Calculated properties

CrMo (space group Fd-3m); DFT-PBEsol; softest optical mode frequency at q = 0 (negative if unstable) 199.0 cm⁻¹
Pd$_{2}$PtSn intermetallic (space group P4/mmm), under biaxial strain of -3% in the (001) plane; HISS; softest optical mode frequency at q = 0 (negative if unstable) 85.52 cm⁻¹